Simulation summary

Crystal, Symmetry, Case, Method, Remark, Result
W, #229, "substitutional Zn on the W site at the 1/2⟨111⟩ screw dislocation, b = 1/2⟨111⟩, ξ ∥ ⟨111⟩, defect repeated periodically every 8.2 Å along the line", r2SCAN on PBEsol geometries, this method missed its lab check, "defect–dislocation binding energy, positive for attraction 0.77 eV"
Al, #225, "rhodium replacing aluminum at the pure edge (1/2)⟨110⟩ dislocation, b = 1/2⟨110⟩, ξ ∥ ⟨112⟩, (111) glide plane, defect repeated periodically every 9.8 Å along the line", PBEsol, the same calculation in r2SCAN missed its lab check, "defect–dislocation binding energy, positive for attraction 0.25 eV"
Ru, #194, "Zn_Ru at the prismatic ⟨a⟩ edge dislocation, b = 1/3⟨11-20⟩, line direction [0001], slip plane (1-100), one defect per 8.5 Å of dislocation line", PBEsol, the same calculation in r2SCAN missed its lab check in other metals, "defect–dislocation binding energy, positive for attraction 1.08 eV"
Si, #227, "molybdenum interstitial at the Lomer edge dislocation, Burgers vector 1/2⟨110⟩, line along ⟨110⟩, glide plane (001), core structure: 5/7 ring, one defect per 15.4 Å of line", HSE06 on r2SCAN geometries, the same calculation in r2SCAN missed its lab check; the crystal between the cell's cores is strongly sheared, binding energy to the dislocation (positive = attractive) at a Fermi level 0.23 eV above the VBM 0.71 eV; binding energy to the dislocation (positive = attractive) at a Fermi level 0.93 eV above the VBM 0.79 eV
GaN, P63mc, "As on N's site at the threading screw (c-type) dislocation, Burgers vector [0001], line along [0001], lowest core structure found, one defect per 10.4 Å of line", dielectric-dependent r2SCAN hybrid on r2SCAN geometries, the same calculation in r2SCAN missed its lab check in Si, "defect–dislocation binding energy at midgap EF, q = +2 at the core and q = 0 in the bulk, positive for attraction 3.46 eV"
SiC, #186, "substitutional N on the C site at the C-core 30° Shockley partial in the basal plane, 4H polytype, Burgers vector 1/3⟨1-100⟩, line along ⟨11-20⟩, glide plane (0001), core structure: glide set, with its core atoms paired along the line, one defect per 12.3 Å of line", r²SCAN, this method missed its lab check in Si, binding energy to the dislocation (positive = attractive) at a Fermi level 0.44 eV above the VBM 0.86 eV; binding energy to the dislocation (positive = attractive) at a Fermi level 1.85 eV above the VBM 2.73 eV
GaAs, #216, "N_As substitutional defect in the As core of a pure-edge Lomer dislocation, Burgers vector 1/2⟨110⟩, line along ⟨110⟩, glide plane (001), core structure: 5/7 ring, one defect per 16.0 Å of line", r²SCAN, this method missed its lab check in Si; the clean dislocation would itself be charged; the crystal between the cell's cores is strongly sheared, "segregation energy to the dislocation for charge state 0, sign chosen so that positive means attraction 1.75 eV"
Co, P63/mmc, "V on Co's site at the basal ⟨a⟩ edge dislocation, Burgers vector 1/3⟨11-20⟩, line along ⟨1-100⟩, glide plane (0001), one defect per 8.7 Å of line", r2SCAN on RPBE geometries, this method missed its lab check in other metals; this method wrongly puts fcc cobalt below hcp, "defect–dislocation binding energy, positive for attraction 0.05 eV"
Ge, #227, "Sn substituting for Ge at the 30° Shockley partial, Burgers vector 1/6⟨112⟩, line along ⟨110⟩, glide plane (111), core structure: glide set, with its core atoms paired along the line, one defect per 16.1 Å of line", r²SCAN, this method missed its lab check in Si, "segregation energy to the dislocation for charge state 0, sign chosen so that positive means attraction 0.24 eV"
Mo, #229, "chromium replacing molybdenum at the pure edge (1/2)⟨111⟩ dislocation, b = 1/2⟨111⟩, ξ ∥ ⟨112⟩, (110) glide plane, defect repeated periodically every 7.7 Å along the line", PBEsol, the same calculation in r2SCAN missed its lab check in other metals, "defect–dislocation binding energy, positive for attraction 0.72 eV"
Cu, #225, "germanium replacing copper at the pure edge (1/2)⟨110⟩ dislocation, b = 1/2⟨110⟩, ξ ∥ ⟨112⟩, (111) glide plane, defect repeated periodically every 8.7 Å along the line", PBEsol, the same calculation in r2SCAN missed its lab check, "defect–dislocation binding energy, positive for attraction 0.17 eV"
Ta, #229, "substitutional Ge on the Ta site at the 1/2⟨111⟩ screw dislocation, b = 1/2⟨111⟩, ξ ∥ ⟨111⟩, defect repeated periodically every 8.5 Å along the line", PBEsol, the same calculation in r2SCAN missed its lab check, "defect–dislocation binding energy, positive for attraction 0.44 eV"